First-principles data

* attack by HF(aq) on the SiON model cluster Si(OSiH3)3-NHSiH3 with rupture of the Si–N bond, 3 further explicit waters, etchant at 1 mol/L, an alternative to the lowest path found, associative path: PBE0-D3(BJ)/SMD//B3LYP-D4 (remark: this method missed its lab check; ωB97M-V's Si-N barriers are far below those from measured etch rates) Gibbs energy barrier at 25 °C (largest rise from the reactants or any minimum reached first) 68.0 kJ/mol
* aqueous-phase rupture of the Ti–N linkage in Ti(OH)3-NHTi(OH)3, a molecular model of surface-oxidised titanium nitride, by H2O2 whose O–O bond stays unbroken, 3 further explicit waters, etchant at 1 mol/L, a path on which the metal first binds the new group: ωB97M-V/SMD//B3LYP-D4 (remark: this method missed its lab check; the metal has fewer neighbors than in many solids, so may react far more easily than its film; the metal may hold too few waters; ωB97M-V's barriers on metals are below measured ones; forms with a further bridge, which can be much lower, were left out) Gibbs energy barrier at 25 °C (largest rise from the reactants or any minimum reached first) 50.2 kJ/mol, log10 of the Eyring rate per bond in s⁻¹ (25 °C, 1 mol/L of etchant) 4.0
* Si–C bond cleavage in Si(OH)3-CH2CH2SiH3 (SiC or SiCO cluster model) via acid hydrolysis with H3O⁺ in water, 3 further explicit waters, etchant at 1 mol/L, dissociative path: ωB97M-V/C-PCM//B3LYP-D4 (remark: this method missed its lab check; probably too high, as the hydronium must stay beside the bond) Gibbs energy barrier at 25 °C (largest rise from the reactants or any minimum reached first) 191.9 kJ/mol, log10 of the Eyring rate per bond in s⁻¹ (25 °C, 1 mol/L of etchant) -20.8
* Y–O bond cleavage in YF2(H2O)-OY(OH)2(H2O) (a cluster model of Y2O3) by HF in aqueous solution, 3 further explicit waters, etchant at 1 mol/L, a path on which the metal first binds the new group: PBE0-D3(BJ)/SMD//B3LYP-D4 (remark: this method missed its lab check; the metal has fewer neighbors than in many solids, so may react far more easily than its film; the metal may hold too few waters; ωB97M-V's barriers on metals are below measured ones; forms with a further bridge, which can be much lower, were left out) Gibbs energy barrier at 25 °C (largest rise from the reactants or any minimum reached first) 37.3 kJ/mol, log10 of the Eyring rate per bond in s⁻¹ (25 °C, 1 mol/L of etchant) 6.3
* aqueous-phase hydrolysis of the Si-O linkage by water in the Si(OH)2F-OSi(OH)3 cluster representing SiO2, 3 further explicit waters, in pure water, associative path: ωB97M-V/SMD//B3LYP-D4 (remark: this method missed its lab check) Gibbs energy barrier at 25 °C (largest rise from the reactants or any minimum reached first) 50.8 kJ/mol, log10 of the Eyring rate per bond in s⁻¹ (25 °C, in pure water) 3.9
* the aqueous oxidation of the Ge-Ge bond of GeHF2-GeH3 (a cluster model of germanium) by peracetic acid, 3 further explicit waters, etchant at 1 mol/L, multistep oxidation: LC-ωPBE-D3(BJ)/SMD//B3LYP-D4 (remark: this method missed its lab check; ωB97M-V's barriers for Ge and SiGe are far above those from measured etch rates) Gibbs energy barrier at 25 °C (largest rise from the reactants or any minimum reached first) 137.4 kJ/mol, log10 of the Eyring rate per bond in s⁻¹ (25 °C, 1 mol/L of etchant) -11.3
* Si–O bond scission by OH⁻(aq) in the As-doped oxide cluster model SiF3-OAs(OH)2, 3 further explicit waters, etchant at 1 mol/L, an alternative to the lowest path found, associative path: LC-ωPBE-D3(BJ)/SMD//B3LYP-D4 (remark: this method missed its lab check) Gibbs energy barrier at 25 °C (largest rise from the reactants or any minimum reached first) 62.5 kJ/mol
* aqueous cleavage of the Si-H bond of Si(OSiH3)3-H (a cluster model of silicon's native oxide) by HO2⁻ (keeping its O-O bond), 3 further explicit waters, etchant at 1 mol/L, associative path: r2SCAN-D4/SMD//B3LYP-D4 (remark: this method missed its lab check) Gibbs energy barrier at 25 °C (largest rise from the reactants or any minimum reached first) 36.1 kJ/mol, log10 of the Eyring rate per bond in s⁻¹ (25 °C, 1 mol/L of etchant) 6.5
* Si–O bond cleavage in SiF3-OSiF3 (a cluster model of SiO2) by HF in aqueous solution, 3 further explicit waters, etchant at 1 mol/L, an alternative to the lowest path found, associative path: ωB97M-V/SMD//B3LYP-D4 (remark: this method missed its lab check; rough, as a constrained structure stands in for a saddle) Gibbs energy barrier at 25 °C (largest rise from the reactants or any minimum reached first) 26.2 kJ/mol
* aqueous Ga(OH)2(H2O)-NHGa(OH)2(H2O) + F⁻ reaction (Ga–N cleavage, GaN cluster model), 3 further explicit waters, etchant at 1 mol/L, a path on which the metal first binds the new group: ωB97M-V/C-PCM//B3LYP-D4 (remark: this method missed its lab check; the metal has fewer neighbors than in many solids, so may react far more easily than its film; the metal may hold too few waters; ωB97M-V's barriers on metals are below measured ones; forms with a further bridge, which can be much lower, were left out) Gibbs energy barrier at 25 °C (largest rise from the reactants or any minimum reached first) 41.5 kJ/mol, log10 of the Eyring rate per bond in s⁻¹ (25 °C, 1 mol/L of etchant) 5.5
* aqueous Hf(OH)3-OHf(OH)3 + H2O2 reaction (Hf–O cleaved, etchant O–O bond preserved, HfO2 cluster model), 3 further explicit waters, etchant at 1 mol/L, a path on which the metal first binds the new group: r2SCAN-D4/SMD//B3LYP-D4 (remark: this method missed its lab check; the metal has fewer neighbors than in many solids, so may react far more easily than its film; the metal may hold too few waters; ωB97M-V's barriers on metals are below measured ones; forms with a further bridge, which can be much lower, were left out) Gibbs energy barrier at 25 °C (largest rise from the reactants or any minimum reached first) 48.6 kJ/mol, log10 of the Eyring rate per bond in s⁻¹ (25 °C, 1 mol/L of etchant) 4.3
* HF2⁻-induced splitting of GeH(GeH3)(SiH3)-SiH3 (SiGe model cluster) at its Ge–Si bond under aqueous conditions, 3 further explicit waters, etchant at 1 mol/L, direct path with no adduct: ωB97M-V/SMD//B3LYP-D4 (remark: this method missed its lab check; ωB97M-V's barriers for Ge and SiGe are far above those from measured etch rates) Gibbs energy barrier at 25 °C (largest rise from the reactants or any minimum reached first) 167.4 kJ/mol, log10 of the Eyring rate per bond in s⁻¹ (25 °C, 1 mol/L of etchant) -16.5, log10 of the second-order Eyring rate constant per bond in L mol⁻¹ s⁻¹ (25 °C, dilute limit) -16.5
* oxidation by H2O2 in water of the Ge–Si bond in SiGe under native oxide (modeled as a Ge(OSiH3)2(SiH3)-SiH3 cluster), 3 further explicit waters, etchant at 1 mol/L, multistep oxidation: LC-ωPBE-D3(BJ)/SMD//B3LYP-D4 (remark: this method missed its lab check; ωB97M-V's barriers for Ge and SiGe are far above those from measured etch rates) Gibbs energy barrier at 25 °C (largest rise from the reactants or any minimum reached first) 114.1 kJ/mol, log10 of the Eyring rate per bond in s⁻¹ (25 °C, 1 mol/L of etchant) -7.2
* the aqueous cleavage of the Sn-O bond of Sn(OH)3-OSn(OH)3 (a cluster model of SnO2) by OH⁻, 3 further explicit waters, etchant at 1 mol/L, hydrolysis: r2SCAN-D4/SMD//B3LYP-D4 (remark: this method missed its lab check; the metal has fewer neighbors than in many solids, so may react far more easily than its film; the metal may hold too few waters; ωB97M-V's barriers on metals are below measured ones; forms with a further bridge, which can be much lower, were left out) Gibbs energy barrier at 25 °C (largest rise from the reactants or any minimum reached first) 40.8 kJ/mol, log10 of the Eyring rate per bond in s⁻¹ (25 °C, 1 mol/L of etchant) 5.7
* the aqueous cleavage of the Si-O bond of Si(OH)3-OH by OH⁻, 3 further explicit waters, etchant at 1 mol/L, associative path: LC-ωPBE-D3(BJ)/SMD//B3LYP-D4 (remark: this method missed its lab check) Gibbs energy barrier at 25 °C (largest rise from the reactants or any minimum reached first) 49.8 kJ/mol, log10 of the Eyring rate per bond in s⁻¹ (25 °C, 1 mol/L of etchant) 4.1
* silicon nitride wet-etch step in which H2O cleaves the Si-N bond of the model cluster Si(OH)3-NH2 in aqueous solution, 3 further explicit waters, in pure water, an alternative to the lowest path found, associative path: DLPNO-CCSD(T)/CBS//B3LYP-D4 plus ωB97M-V/SMD solvation (remark: this method missed its lab check; ωB97M-V's Si-N barriers are far below those from measured etch rates) Gibbs energy barrier at 25 °C (largest rise from the reactants or any minimum reached first) 66.2 kJ/mol
* HF-assisted hydrolysis of the Si–O bond in the SiO2 cluster model Si(OH)3-OSiH3 in aqueous solution, 3 further explicit waters, etchant at 1 mol/L, an alternative to the lowest path found, associative path: ωB97M-V/SMD//B3LYP-D4 (remark: this method missed its lab check) Gibbs energy barrier at 25 °C (largest rise from the reactants or any minimum reached first) 87.9 kJ/mol
* HF2⁻-induced splitting of SiH(GeH3)(OH)-GeH3 (SiGe model cluster) at its Si–Ge bond under aqueous conditions, 3 further explicit waters, etchant at 1 mol/L, associative path: PBE0-D3(BJ)/SMD//B3LYP-D4 (remark: this method missed its lab check; a lower path may exist; ωB97M-V's barriers for Ge and SiGe are far above those from measured etch rates) Gibbs energy barrier at 25 °C (largest rise from the reactants or any minimum reached first) 59.4 kJ/mol, log10 of the Eyring rate per bond in s⁻¹ (25 °C, 1 mol/L of etchant) 2.4
* rupture of the Si–O bond of Si(OH)2F-OSi(OH)3 (a molecular model of SiO2) by H2PO4⁻-assisted water attack in aqueous medium, 3 further explicit waters, etchant at 1 mol/L, associative path: r2SCAN-D4/SMD//B3LYP-D4 (remark: this method missed its lab check) Gibbs energy barrier at 25 °C (largest rise from the reactants or any minimum reached first) 60.0 kJ/mol, log10 of the Eyring rate per bond in s⁻¹ (25 °C, 1 mol/L of etchant) 2.3
* the aqueous cleavage of the Si-N bond of Si(NHSiH3)3-NH2 (a cluster model of silicon nitride) by water (helped by NH4⁺), 3 further explicit waters, etchant at 1 mol/L, associative path: LC-ωPBE-D3(BJ)/SMD//B3LYP-D4 (remark: this method missed its lab check; the vibrations don't confirm a saddle; ωB97M-V's Si-N barriers are far below those from measured etch rates) Gibbs energy barrier at 25 °C (largest rise from the reactants or any minimum reached first) 55.5 kJ/mol, log10 of the Eyring rate per bond in s⁻¹ (25 °C, 1 mol/L of etchant) 3.1
* the aqueous cleavage of the Si-N bond of Si(OH)3-NHSiH3 (a cluster model of silicon nitride) by HF2⁻ with NH4⁺, 3 further explicit waters, etchant at 1 mol/L, its parts already together, an alternative to the lowest path found, associative path: r2SCAN-D4/SMD//B3LYP-D4 (remark: this method missed its lab check; ωB97M-V's Si-N barriers are far below those from measured etch rates) Gibbs energy barrier at 25 °C (largest rise from the reactants or any minimum reached first) 49.6 kJ/mol
* the aqueous cleavage of the Si-H bond of Si(OSiH3)3-H (a cluster model of silicon's native oxide) by HF with acetic acid, 3 further explicit waters, etchant at 1 mol/L, its parts already together, associative path: ωB97M-V/SMD//B3LYP-D4 (remark: this method missed its lab check) Gibbs energy barrier at 25 °C (largest rise from the reactants or any minimum reached first) 80.9 kJ/mol, log10 of the Eyring rate per bond in s⁻¹ (25 °C, 1 mol/L of preassociated etchant) -1.4
* the aqueous cleavage of the B-O bond of B(OH)2-OSi(OH)3 (a cluster model of borosilicate glass) by H3PO4, 2 further explicit waters, etchant at 1 mol/L, an alternative to the lowest path found, associative path: ωB97M-V/SMD//B3LYP-D4 (remark: this method missed its lab check) Gibbs energy barrier at 25 °C (largest rise from the reactants or any minimum reached first) 61.1 kJ/mol
* aqueous cleavage of the Sn-O bond of Sn(CH3)(OH)2-OSn(OH)2CH3 (a cluster model of a tin-oxo resist) by acetic acid, 3 further explicit waters, etchant at 1 mol/L, an alternative to the lowest path found, a path on which the metal first binds the new group: r2SCAN-D4/SMD//B3LYP-D4 (remark: this method missed its lab check; rough, as a constrained structure stands in for a saddle; the metal has fewer neighbors than in many solids, so may react far more easily than its film; the metal may hold too few waters; ωB97M-V's barriers on metals are below measured ones; forms with a further bridge, which can be much lower, were left out) Gibbs energy barrier at 25 °C (largest rise from the reactants or any minimum reached first) 38.2 kJ/mol